First-principles data

crystal & space group & system & functional & remark & result & experiment \\
\hline
Ga$_5$Sb$_4$As & R3m, No. 160 & - & LDA & - & density 5.667 g/cm³; mean distance to the nearest neighbour 2.563 Å; lattice constant a 4.228 Å; lattice constant c 51.70 Å; mean distance from the Sb site to its 4 nearest neighbours 2.608 Å & - \\
Zn$_2$As$_3$I & C2/c, No. 15 & on the lattice of Hg2As3I & HSE06@PBE & - & computed smallest direct gap 1.596 eV & - \\
In3GaTe2Se2 & - & sheet & PBEsol & - & computed smallest direct gap 1.274 eV & - \\
RuNi3Ge3Si & Pm & - & PBEsol & - & lattice constant a 5.541 Å; lattice constant b 3.142 Å; lattice constant c 6.061 Å; density 8.233 g/cm³; mean distance to the nearest neighbour 2.344 Å; β of the conventional cell 90.29 ° & - \\
W$_2$TaTi & Pmmm, No. 47 & - & PBEsol & - & formation energy -0.03 eV/atom & - \\
Fe$_3$LaO$_6$ & P3m1, No. 156 & - & MACE-MPA-0 (machine-learned potential) & not the ground state; doubtful: it relaxed to a cell whose proportions differ from the given one's by over 8%; without LO-TO splitting & highest zone-center phonon 591 cm-1 & - \\
Pd$_2$ZrSrSb$_2$ & R3m, No. 160 & - & PBEsol & - & formation energy -0.87 eV/atom & - \\
face-centered cubic Cu & - & - & rVV10 & - & density of states within about 0.2 eV of the Fermi level 0.309 states/eV per atom; mean Fermi velocity 10.79 10⁵ m/s & - \\
GaIn$_3$Se$_4$ & - & nanosheet, +2% biaxial strain in its plane & revPBE+D3 & doubtful & ionization potential 5.52 eV & - \\
GaScY$_6$N$_8$ & P2/m, No. 10 & -1.2% biaxial strain in the (001) plane & PBEsol & - & volume 13.1 Å³/atom & - \\
AlGaSc$_2$N$_4$ & Imm2, No. 44 & +0.5% uniaxial strain along [010] & PBEsol & - & lattice constant a 4.356 Å; lattice constant b 4.392 Å; lattice constant c 17.07 Å; density 4.934 g/cm³; mean distance to the nearest neighbour 2.080 Å; shortest distance from Sc to its first shell of neighbours 2.089 Å & - \\
LuYO$_3$ & R32, No. 155 & - & SevenNet-0 (machine-learned potential) & - & lowest optical phonon at the zone centre (negative if imaginary) 119.3 cm⁻¹ & - \\
zinc-blende GeC & F$\bar{4}$3m, No. 216 & +3% biaxial strain in the (001) plane & LDA & - & volume 12.3 Å³/atom & - \\
HfSeTe & C2/m, No. 12 & Cm order with 58% unlike pairs & PBE+D3(BJ) & - & volume 26.8 Å³/atom & - \\
TlScCs$_2$Cl$_6$ & Fm$\bar{3}$m, No. 225 & +1.6% biaxial strain in the (001) plane, other dimensions held & PBEsol & - & mean distance to the nearest neighbour 2.817 Å; shortest distance from Sc to its first shell of neighbours 2.468 Å; longest distance from Sc to its first shell of neighbours 2.488 Å & - \\
Li4In3GaSe8 & R3m & -0.5% biaxial strain in the (0001) plane & PBE & - & volume 26.2 Å³/atom & - \\
InScSi$_2$O$_7$ & C2, No. 5 & at 12 GPa & optB88-vdW & - & computed smallest direct gap 3.977 eV & - \\
In$_3$P$_2$As & P3m1, No. 156 & - & LDA & - & bulk modulus 67 GPa & - \\
elpasolite Rb2KInF6 & - & under biaxial strain of +1.2% in the (001) plane & PBEsol & - & electron effective mass 0.55 m_e & - \\
2H-SiC & - & started as wurtzite & PET-OMat-S (machine-learned potential) & - & elastic Debye temperature 1146 K & SiC (phase not stated): Debye temperature 1200 K (298 K) \\
Zn$_2$SSe & P$\bar{4}$m2, No. 115 & - & PBEsol & without LO-TO splitting & highest zone-center phonon 286 cm-1 & - \\
ScLuO3 & R-3c & - & LDA & - & formation energy -3.63 eV/atom & - \\
Zn$_3$BeTe$_4$ & R3m, No. 160 & - & r2SCAN & - & hole mass (harmonic mean over directions) 0.263 m_e & - \\
AlGaInAs$_3$ & P3m1, No. 156 & on the lattice of InGaAlSb3 & PBE0 & doubtful: the run may have ended in a false, metastable or unconverged electronic or spin state & computed band gap 0.65 eV & - \\
Ga$_2$BiN$_3$ & Imm2, No. 44 & - & PBEsol & without LO-TO splitting & highest zone-center phonon 660 cm-1 & - \\
Sn$_2$K$_2$AsSb & P3m1, No. 156 & +2% uniaxial strain along [1-100] & PET-OMAD-S+D3(BJ) (machine-learned potential) & - & volume 31.4 Å³/atom & - \\
Hf3CN2 & P-3m1 & -2% uniaxial strain along [0001] & PBE & - & density of states within about 0.2 eV of the Fermi level 0.258 states/eV per atom & - \\
SnZnO2 & P4mm & - & MACE-MPA-0 (machine-learned potential) & doubtful: it includes the strain energy of another functional's geometry & formation energy -1.24 eV/atom & - \\
NbTaK$_2$O$_6$ & P4mm, No. 99 & +1.5% uniaxial strain along [100] & PET-MAD-S 1.6 (machine-learned potential) & - & energy relative to the unstrained cell 2.641 meV/atom; uniaxial stress, positive in tension 4.331 GPa & - \\
NbTi$_2$ZrHfN$_5$ & Imm2, No. 44 & +2% uniaxial strain along [010], other dimensions held & r2SCAN & - & density of states within about 0.2 eV of the Fermi level 0.408 states/eV per atom; energy relative to the unstrained cell 7.296 meV/atom; uniaxial stress, positive in tension 10.98 GPa & - \\
As$_3$SbSeTe$_5$ & Cm, No. 8 & - & PBE & - & volume 30.0 Å³/atom & - \\
hcp Ag & P63/mmc & - & WC+SOC & - & density of states within about 0.2 eV of the Fermi level 0.288 states/eV per atom; mean Fermi velocity 12.99 10⁵ m/s & - \\